First-principles data

Formula  Space group  System  Functional  Remark  Result
Zn4AuHf  P6/mmm, hexagonal  -  OFR2  -  V/N 15.5 Å³/atom
ZnIrCrTi  F-43m, cubic  ↑↑↓↓ spin order  PBEsol  -  electronic DOS in a window of about ±0.4 eV centered on the Fermi energy 0.617 states/eV per atom; largest single-site spin moment (m_max) 2.525 Bohr magnetons; total energy with respect to the solution started from parallel spins 198.3 meV per Cr atom
C16H8O3  P212121, orthorhombic  -  rVV10  -  formation energy from the elements -0.15 eV atom⁻¹
MnGe  P6/mmm, hexagonal  spin-unpolarized  r2SCAN  -  lattice parameter a 4.917 Å; lattice parameter c 4.043 Å; volumetric mass density 7.507 g/cc; mean distance to the closest neighbouring atom 2.462 Å
Nb2Ta4Mo3  P-3m1  -  HSE06  -  calculated electronic band gap 0.00 eV
La5As4Sb  I4/mmm, tetragonal  +1.5% isotropic strain within the (001) plane  r2SCAN  -  V/N 31.7 Å³/atom
Bi2TaYO8  Cmm2, orthorhombic  -  SevenNet-0 (machine-learned potential)  -  V/N 14.7 Å³/atom
Cu5NiCo4  P3m1, trigonal  -  MACE-MPA-0 (machine-learned potential)  without LO-TO splitting  highest-frequency Γ mode without LO–TO splitting 254 cm^-1